- cubic ordered Ba0.5Sr0.5HfO3 (Fm-3m, No. 225): r²SCAN energy relative to the P4/mmm order with 33% unlike pairs 3.810 meV/atom
- cubic BiBa2ScO6 (Fm-3m, No. 225), P4/mmm configuration, 100% heteroatomic pairs: r²SCAN energy relative to the P4/mmm order with 33% unlike pairs -60.01 meV/atom
- tetragonal BFN (I4/mmm, No. 139): PET-OMat-S (machine-learned potential) energy relative to the P4/mmm order with 33% unlike pairs -30.25 meV/atom
- tetragonal CoMnHf2 (I4mm, No. 107): GGA-PBEsol energy relative to the P4/mmm order with 33% unlike pairs 11.80 meV/atom
- tetragonal Al2CoRu (P4/mmm, No. 123), P4/mmm configuration, 67% heteroatomic pairs: GGA-PBEsol energy relative to the P4/mmm order with 33% unlike pairs -11.15 meV/atom